Simulation summary

Ba3MnPuS6 (R-3c) by r²SCAN+rVV10 -> EFG V$_{zz}$ (Ba) 5.32 ×10²¹ V/m², η of the EFG at Ba 0.32, Ba quadrupolar coupling constant C$_{Q}$ (absolute value) 30.4 MHz, maximum barium nuclear quadrupole resonance (NQR) frequency 15.4 MHz, EFG V$_{zz}$ (Mn) -0.72 ×10²¹ V/m², η of the EFG at Mn 0.00
Ni$_{2}$IrPt$_{2}$ (No. 166) by r2SCAN meta-GGA -> EFG V$_{zz}$ (Ni) 1.24 ×10²¹ V/m², η of the EFG at Ni 0.00, Ni quadrupolar coupling constant C$_{Q}$ (absolute value) 4.88 MHz, maximum nickel nuclear quadrupole resonance (NQR) frequency 2.44 MHz
K$_{2}$TeS$_{4}$ (No. 12) by r²SCAN+rVV10 -> EFG V$_{zz}$ (K) -0.97 ×10²¹ V/m², η of the EFG at K 0.61, K quadrupolar coupling constant C$_{Q}$ (absolute value) 1.42 MHz, maximum potassium nuclear quadrupole resonance (NQR) frequency 0.751 MHz, EFG V$_{zz}$ (Te) -110 ×10²¹ V/m², η of the EFG at Te 0.05
AgGaAl$_{6}$ (No. 123) by r2SCAN meta-GGA -> EFG V$_{zz}$ (Ag) -1.42 ×10²¹ V/m², η of the EFG at Ag 0.00, EFG V$_{zz}$ (Ga) -2.42 ×10²¹ V/m², η of the EFG at Ga 0.00, Ga quadrupolar coupling constant C$_{Q}$ (absolute value) 9.99 MHz, maximum gallium nuclear quadrupole resonance (NQR) frequency 5.00 MHz